* YZnSn (P63/mmc, hexagonal): DFT (r2SCAN) E_form -0.69 eV per atom
* KAgMnBr4 (P21/m, monoclinic): r2SCAN+U+rVV10 E_form -1.18 eV per atom
* Ba3Ga2Sb4 (C2/m, monoclinic): r2SCAN+rVV10 E_form -0.88 eV per atom
* SrPt2GaSn (P21/m): DFT (r2SCAN) E_form -0.88 eV per atom
* Cu3Ag4 (I4/mmm): DFT (r2SCAN) E_form 0.08 eV per atom
* Sc2RhPt (P4/mmm, tetragonal): DFT (r2SCAN) E_form -1.18 eV per atom
* Ag2FeGaO4 (P-3m1, trigonal): r2SCAN+U E_form -1.33 eV per atom
* Ag6PtCl12 (R-3, rhombohedral): r2SCAN+rVV10 E_form -0.66 eV per atom
* V11Fe (Immm, orthorhombic): DFT (r2SCAN) E_form -0.03 eV per atom
* YPt2 (Fd-3m): DFT (r2SCAN) E_form -1.17 eV per atom
* CaSnSe2F (P4/nmm): r2SCAN+rVV10 E_form -1.95 eV per atom
* Cs2LiBi (Cmcm, orthorhombic): r2SCAN+rVV10 E_form -0.58 eV per atom
* CaFe2Ga3 (Cmcm, orthorhombic): DFT (r2SCAN) E_form -0.27 eV per atom
* RbAgPbCl6 (P312, trigonal): r2SCAN+rVV10 E_form -1.18 eV per atom
* Ag2In (I4/mmm, tetragonal): DFT (r2SCAN) E_form -0.03 eV per atom
* β-Sr2CrO4 (Pna21, orthorhombic): r2SCAN+U E_form -2.80 eV per atom
* MnRh5Al4 (P4/mmm, tetragonal): DFT (r2SCAN) E_form -1.05 eV per atom
* YAg2Al (Fm-3m, cubic): DFT (r2SCAN) E_form -0.34 eV per atom
* Cu3SiSe4 (I-42m, tetragonal): DFT (r2SCAN) E_form -0.36 eV per atom
* CeEuCo4Si4 (P4/mmm): DFT (r2SCAN) E_form -0.63 eV per atom
* CrAm2O4 (I4/mmm, tetragonal): r2SCAN+U E_form -2.93 eV per atom
* YFeCuGe2 (I-4m2, tetragonal): DFT (r2SCAN) E_form -0.48 eV per atom
* Ag7Te6F31 (P1, triclinic): DFT (r2SCAN) E_form -1.92 eV per atom
* ThTe2At2 (C2/m, monoclinic): r2SCAN+rVV10 E_form -1.01 eV per atom